At the r2SCAN+D3(BJ) level, C7H8O2Te [P-1] (P = 1 GPa) shows a longest O–neighbour distance in the first coordination sphere of 1.429 Å and a dilatation ΔV/V of -7.045 %.
At the PBEsol level, GdY3Cu2O8 [Amm2] shows a longest O–neighbour distance in the first coordination sphere of 2.251 Å.
According to r2SCAN, Bi3SbO2S4 [Cm] (P = 3 GPa) has a longest O–neighbour distance in the first coordination sphere of 2.217 Å and a dilatation ΔV/V of -9.673 %.
According to PBEsol, silicon(IV) oxide (SiO2) [P2_12_12_1] (biaxially strained by -1% in the (001) plane) has a longest O–neighbour distance in the first coordination sphere of 1.621 Å and an ε⊥ (normal to the (001) plane) of -0.169 %.
At the r2SCAN level, Ca2RuO4 [Cmce] (at 8 GPa) shows a longest O–neighbour distance in the first coordination sphere of 2.232 Å and a dilatation ΔV/V of -4.558 %.
According to HSE06, B-tantalum(V) oxide (biaxially strained by -1% in the (100) plane) has a longest O–neighbour distance in the first coordination sphere of 2.133 Å and an ε⊥ (normal to the (100) plane) of 0.500 %.
According to HSE06+D3, C16H11BrO [P2_1/c] (P = 0.5 GPa) has a longest O–neighbour distance in the first coordination sphere of 1.214 Å and a dilatation ΔV/V of -4.266 %.
At the r2SCAN+rVV10 level, PtSi2O4 [P2_1/c] (under uniaxial strain of -3% in the [100] direction) shows a longest O–neighbour distance in the first coordination sphere of 2.198 Å and a ⟨ε⊥⟩ of 0.964 %.